formula	symmetry	system	method	result
tetragonal NiCu$_3$Al$_4$	P4/mmm	-	HSE	computed E$_{gap}$ 0.00 eV
Cs2Na2ZrS3Se	P1	on the lattice of Cs2Ag2ZrS3Se	r²SCAN	minimum optical phonon frequency ω$_{min}$ at the Γ point (imaginary modes negative) 28.51 1/cm; ⟨ε$_∞$⟩ 3.611; isotropically averaged refractive index n(λ → ∞) 1.900